Computed values

α-cristobalite SiO2(101) at a hydroxyl coverage of 4.9 nm⁻² (one OH per silanol Si), reaction O-Sn(tBu)(NMe2)2* + NH3 → O-Sn(tBu)(NH2)(NMe2)* + HNMe2 (co-reactant's ligand exchange; following O-H* + Sn(tBu)(NMe2)3 → O-Sn(tBu)(NMe2)2* + HNMe2; the grafted Sn is bonded to one O of the surface), slab area 1.63 nm² per cell by transition-state theory on HSE06-D3(BJ)//r²SCAN+rVV10 with a CCSD(T) cluster correction (remark: r2SCAN+rVV10 missed its lab check on barriers; a lower path may exist) → log10 of the reaction rate per free site (s⁻¹) from the gas phase at 1 Torr and 100 °C -4.2, log10 of the reaction rate per free site (s⁻¹) from the gas phase at 1 Torr and 200 °C -2.9, log10 of the reaction rate per free site (s⁻¹) from the gas phase at 1 Torr and 300 °C -2.1, log10 of the reaction rate per free site (s⁻¹) from the gas phase at 1 Torr and 400 °C -1.5, log10(kf/s⁻¹) at 100 °C starting from the adsorbed pre-reaction complex -1.8, log10(kf/s⁻¹) at 200 °C starting from the adsorbed pre-reaction complex 1.0